Q: What does PET-OMat-S (machine-learned potential) give for orthorhombic Ni2InSb (Immm)?
A: The lowest optical phonon at the zone centre (negative if imaginary) is 49.72 cm⁻¹.

Task: estimate the CHGNet 0.3.0 (machine-learned potential) result for AlAs (-0.5% biaxial strain in the (001) plane).
Answer: lowest optical phonon at the zone centre (negative if imaginary) 182.1 cm⁻¹

Task: estimate the GGA-PBEsol result for vacancy-ordered double perovskite Cs2TeCl6 (-1% biaxial strain in the (001) plane).
Answer: lowest optical phonon at the zone centre (negative if imaginary) 43.48 cm⁻¹, mean electronic relative permittivity 3.442, long-wavelength refractive index (mean over directions) 1.855 and birefringence (extraordinary less ordinary index) -0.001

Task: estimate the GFN1-xTB (tight binding) result for trigonal Ga2AlP3 (P3m1) (+2% biaxial strain in the (0001) plane, other dimensions held).
Answer: lowest optical phonon at the zone centre (negative if imaginary) 67.20 cm⁻¹

Q: What does GGA-PBE give for CaF2-type PtAl2?
A: The lowest optical phonon at the zone centre (negative if imaginary) is 218.5 cm⁻¹.

Task: estimate the MACE-MPA-0 (machine-learned potential) result for pyrochlore La2Ti2O7 (Fd-3m) (+2% biaxial strain in the (001) plane).
Answer: lowest optical phonon at the zone centre (negative if imaginary) -206.8 cm⁻¹

Task: estimate the GFN1-xTB (tight binding) result for GaAs (+4.5% uniaxial strain along [110]).
Answer: lowest optical phonon at the zone centre (negative if imaginary) 192.5 cm⁻¹

Q: What does PET-MAD-S 1.6 (machine-learned potential) give for a freestanding sheet of Bi2Te2Se (-0.8% biaxial strain in its plane)?
A: The lowest optical phonon at the zone centre (negative if imaginary) is 33.57 cm⁻¹.

Q: What does GFN1-xTB (tight binding) give for rhombohedral ordered Ga0.5Al0.5P (R3m)?
A: The lowest optical phonon at the zone centre (negative if imaginary) is 82.52 cm⁻¹.

Task: estimate the GGA-PBE result for cubic HfNiGe (F-43m) (-2% biaxial strain in the (001) plane).
Answer: lowest optical phonon at the zone centre (negative if imaginary) 181.4 cm⁻¹

Task: estimate the GGA-PBEsol result for cubic Sc3CdC (Pm-3m).
Answer: lowest optical phonon at the zone centre (negative if imaginary) 123.9 cm⁻¹

Task: estimate the PET-OMat-S (machine-learned potential) result for rhombohedral AgAl7 (R-3m).
Answer: lowest optical phonon at the zone centre (negative if imaginary) 45.60 cm⁻¹

Task: estimate the optB88-vdW result for tetragonal PbSnO2 (P4mm).
Answer: lowest optical phonon at the zone centre (negative if imaginary) 93.16 cm⁻¹

Task: estimate the PET-MAD-S 1.6 (machine-learned potential) result for hexagonal SrGa2 (P6/mmm) (-3% uniaxial strain along [1-100]).
Answer: lowest optical phonon at the zone centre (negative if imaginary) 92.29 cm⁻¹

Task: estimate the MACE-MPA-0 (machine-learned potential) result for Zn3PAs (Cmme).
Answer: lowest optical phonon at the zone centre (negative if imaginary) -66.76 cm⁻¹

Q: What does GGA-PBE give for tetragonal CSi3 (P-4m2) (at 9 GPa)?
A: The lowest optical phonon at the zone centre (negative if imaginary) is 171.5 cm⁻¹.